DFT results

[r²SCAN on r²SCAN+rVV10 geometries] (2×1)-reconstructed Si0.5Ge0.5(100) with each dimer atom capped by a single H, surface Si atom (bonded to 3 Ge, and to N of the adsorbate; level with the adsorbate-free surface's top heavy atom) beside reacted NH (turned into NH2 (with H from the slab, on Si)), coverage 0.82 per nm² (remark: one random arrangement of the alloy; other products may be lower): ground-state q_Bader(Si) = 1.19 e, Q_Bader of Si (final state, incl. core-hole charge) = 0.39 e